Simulation summary

[HSE06@PBE] hexagonal SZn, biaxially strained by -3% in the (0001) plane, cell otherwise fixed: calculated VBM–CBM gap = 3.67 eV; vs experiment: unstrained SZn (2H, P63mc): band gap 3.91 eV (2 K, gap at Gamma)
[GW (G0W0@PBEsol)] berndtite (S₂Sn) [P-3m1], biaxially strained by -1% in the (0001) plane: calculated VBM–CBM gap = 2.04 eV; vs experiment: S2Sn (P-3m1): band gap 2.28 eV (single crystal, p-type, halogen-free vapor transport, 5% excess sulfur)
[WC] zinc-blende CdTe [F-43m]: calculated VBM–CBM gap = 0.69 eV; vs experiment: band gap 1.45 eV (cubic)
[GGA-PBEsol] H₂V [Fm-3m], at the lattice parameters of NbH₂: calculated VBM–CBM gap = 0.00 eV
[GGA-PBEsol] W2N [I41/amd]: calculated VBM–CBM gap = 0.00 eV
[LAK] GeSiSn₂ [P-4m2], biaxially strained by +3.6% in the (001) plane, cell otherwise fixed: calculated VBM–CBM gap = 0.00 eV
[GW (G0W0@PBE)] half-Heusler AuScSn: calculated VBM–CBM gap = 0.17 eV
[LDA] Ca₂N [R-3m]: calculated VBM–CBM gap = 0.00 eV